tetragonal La₆SnBi intermetallic (space group P4/mmm), gallium replacing tin, sublattice concentration 1/4 by HSEsol => mean density of states in a window of roughly ±0.4 eV centred on EF 1.031 states/eV per atom
Sr3HfFeRuO9 (space group P3m1) by DFT (PBEsol) => mean density of states in a window of roughly ±0.4 eV centred on EF 0.291 states/eV per atom, spin polarization near the Fermi level -32.47 %, highest spin moment of any atom 1.485 μ_B
Fe6CoPd (space group R-3m), Mn substituting for Fe (next to 1 Co, 10 Fe and 3 Pd), 1 in 24 by DFT (PBEsol) => mean density of states in a window of roughly ±0.4 eV centred on EF 0.840 states/eV per atom, spin polarization near the Fermi level -27.41 %, total magnetic moment per cell 71.78 μ_B, highest spin moment of any atom 3.158 μ_B
rhombohedral Hf₂CS (space group R3m), nitrogen replacing sulfur, dopant: N, 25% by AM05 => mean density of states in a window of roughly ±0.4 eV centred on EF 0.211 states/eV per atom